Simulation summary

Task: estimate the r2SCAN + SOC result for fluorite-type mercuric fluoride (remark: The undoped crystal's own electrons and holes change the coefficient by 10 μV/K or more up to 10¹⁸ per cm³ at 900 K, and the second set's often at heavier doping and lower temperature too. Those values hang on the gap, and on giving electrons and holes the same relaxation time. r2SCAN usually makes a gap too narrow. HSE06 gives these bands a gap of 2.48 eV).
Answer: undoped conductivity over relaxation time (600 K) 0.00021 ×10¹⁸ per Ω m s and undoped conductivity over relaxation time (900 K) 0.014 ×10¹⁸ per Ω m s